Calculated properties

PBEsol predicts that Ba1 K2 S2 Se2 Sn1 [C2, monoclinic] has a ⟨d⟩ from the K site to its 5 NNs of 3.265 angstrom.
r²SCAN predicts that Ga1 Rh7 [Fm-3m, cubic] (remark: without LO-TO splitting) has a highest-frequency Γ mode without LO–TO splitting of 265 cm^-1.
GW (G₀W₀@HSE06) predicts that Ag1 S3 Sc1 Sr1 [Cmcm, orthorhombic] (with the lattice vectors of SrScAgSe3) has a calculated min. direct gap of 3.176 eV.
PBEsol gives GaPOTeSe2 [P1] (remark: without LO-TO splitting) a highest-frequency Γ mode without LO–TO splitting of 917 cm^-1.
HSE06 predicts that Ag1 Sb1 Sn1 [Pmc21, orthorhombic] has a N(E) within ~0.4 eV of E_F of 0.343 states/eV per atom.
GLLB-SC predicts that Ba2SF2 [P-3m1] has a CBM effective mass of 0.73 m_e.
r²SCAN gives Cl1 F1 H1 Na1 [Pmn21, orthorhombic] a calculated energy gap of 5.56 eV.
rSCAN gives Nb1 Ni1 Pd1 Ta1 [P4mm, tetragonal] a N(E) within ~0.2 eV of E_F of 0.596 states/eV per atom and an average band velocity magnitude at E_F of 3.966 10⁵ m/s.
PBEsol gives As2 Ge1 K1 Rb1 [Ima2, orthorhombic] an average volume per atom of 31.6 Å³ per atom.
OFR2 predicts that ordered BeZn0.5Cd0.5Se2 [Pc, monoclinic] has a reciprocal of the direction-averaged inverse hole effective mass of 0.420 m_e.
PET-OMAD-S (machine-learned potential) gives Hf1 P2 Si2 Ta1 [P4mm, tetragonal] a C44 of 85.09 GPa, a Voigt-Reuss-Hill Poisson ratio ν_VRH of 0.232, a speed of sound (longitudinal, polycrystalline) of 5.838 km s⁻¹, a transverse elastic wave velocity in the polycrystal of 3.450 km s⁻¹ and a Debye temperature (elastic) of 456.1 K.
revPBE0 gives RbCs2As [Fm-3m] a calculated energy gap of 1.33 eV.
HISS gives Br1 F2 Rb1 [P63/mmc, hexagonal] (+2% (0001) biaxial strain, out-of-plane dimension fixed) (remark: without LO-TO splitting) a highest-frequency Γ mode without LO–TO splitting of 515 cm^-1.
r2SCAN+SOC gives Ba1 Ga2 Rh3 [P6/mmm, hexagonal] an average volume per atom of 18.3 Å³ per atom.
HSE06 gives TaHfC [P-1] an average volume per atom of 14.9 Å³ per atom.
r²SCAN predicts that ordered Cs0.4Li0.6I [C2/m, monoclinic] (pressurized to 2 GPa) has an average volume per atom of 35.0 Å³ per atom.
r2SCAN+rVV10 gives HgWO4 [I41/a] a reciprocal of the direction-averaged inverse hole effective mass of 2.113 m_e.
r²SCAN gives Nb2 V1 [I4/mmm, tetragonal] an average volume per atom of 16.5 Å³ per atom.
PBEsol predicts that F6 Ga1 Y1 [R-3, rhombohedral] has a low-frequency dielectric constant of 6.3.
PBEsol gives Ba1 Hg1 Sb2 Sr1 [Cmc21, orthorhombic] a shear modulus (VRH average) of 18.98 GPa, a Hill-averaged Young's modulus of 47.95 GPa, a Voigt-Reuss-Hill Poisson ratio ν_VRH of 0.263, a speed of sound (longitudinal, polycrystalline) of 3.001 km s⁻¹, a transverse elastic wave velocity in the polycrystal of 1.702 km s⁻¹ and a Debye temperature (elastic) of 174.1 K.
r²SCAN gives Al2 Mg1 O6 Ti1 [R-3, rhombohedral] a lowest Γ-point phonon frequency excluding acoustic modes (imaginary reported as negative) of 145.9 cm^-1, an average κ_L at 300 K of 9.932 W/(m K), a lattice thermal conductivity κ_⊥ (normal to c) at 300 K of 12.47 W/(m K), a lattice thermal conductivity in the c direction at 300 K of 4.851 W/(m K) and an average lattice thermal conductivity of the isotopically pure crystal at 300 K of 9.981 W/(m K).
MACE-MPA-0 (machine-learned potential) gives Al4 Li3 Si1 Sr2 [P-4m2, tetragonal] an average volume per atom of 21.6 Å³ per atom.
PBEsol gives ZrV3C4 [Pmm2] a lowest Γ-point phonon frequency excluding acoustic modes (imaginary reported as negative) of 113.8 cm^-1.
PBEsol+SOC predicts that Fe6CoNi2Pd3 [C2/m] has a N(E) within ~0.4 eV of E_F of 0.843 states/eV per atom, a largest on-site spin moment of 2.694 Bohr magnetons and a magnitude of the largest atomic orbital magnetic moment of 0.065 Bohr magnetons.